DFT results

r²SCAN gives tetragonal ordered Ga0.25Al0.75As (I-42m, No. 121) (temperature: 300) a c-axis κ_lat at 300 K from first-principles Boltzmann transport (r²SCAN) of 46.13 W/m·K.